Calculated properties

Sr2Pd4GeBi3 (P-4m2) | DFT (r2SCAN) | ratio of absorption cross-section to particle volume for a small sphere suspended in water at wavelengths of 400 to 700 nm 30 μm²/μm³ | ratio of absorption cross-section to particle volume for a small sphere suspended in water at wavelengths of 700 to 1350 nm 5.9 μm²/μm³
Y2Pd5In (I4mm) | DFT (r2SCAN) | ratio of absorption cross-section to particle volume for a small sphere suspended in water at wavelengths of 400 to 700 nm 18 μm²/μm³ | ratio of absorption cross-section to particle volume for a small sphere suspended in water at wavelengths of 700 to 1350 nm 5.1 μm²/μm³
AgCoSe2 (C2/m) | DFT (r2SCAN) | ratio of absorption cross-section to particle volume for a small sphere suspended in water at wavelengths of 400 to 700 nm 12 μm²/μm³ | ratio of absorption cross-section to particle volume for a small sphere suspended in water at wavelengths of 700 to 1350 nm 2.5 μm²/μm³
Sc3CuGa2 (P4/mmm, No. 123) | DFT (r2SCAN) | ratio of absorption cross-section to particle volume for a small sphere suspended in water at wavelengths of 400 to 700 nm 14 μm²/μm³ | ratio of absorption cross-section to particle volume for a small sphere suspended in water at wavelengths of 700 to 1350 nm 4.7 μm²/μm³
Zr8Sn2C3N3 (P-3m1) | DFT (r2SCAN) | ratio of absorption cross-section to particle volume for a small sphere suspended in water at wavelengths of 400 to 700 nm 17 μm²/μm³ | ratio of absorption cross-section to particle volume for a small sphere suspended in water at wavelengths of 700 to 1350 nm 4.9 μm²/μm³
FePd (Pmma, No. 51) | DFT (r2SCAN) | ratio of absorption cross-section to particle volume for a small sphere suspended in water at wavelengths of 400 to 700 nm 15 μm²/μm³ | ratio of absorption cross-section to particle volume for a small sphere suspended in water at wavelengths of 700 to 1350 nm 5.7 μm²/μm³
Rh6In3Sn2B2 (P-62m) | DFT (r2SCAN) | ratio of absorption cross-section to particle volume for a small sphere suspended in water at wavelengths of 400 to 700 nm 16 μm²/μm³ | ratio of absorption cross-section to particle volume for a small sphere suspended in water at wavelengths of 700 to 1350 nm 6.6 μm²/μm³
TiV4Cr (P4/mmm, No. 123) | DFT (r2SCAN) | ratio of absorption cross-section to particle volume for a small sphere suspended in water at wavelengths of 400 to 700 nm 10 μm²/μm³ | ratio of absorption cross-section to particle volume for a small sphere suspended in water at wavelengths of 700 to 1350 nm 4.6 μm²/μm³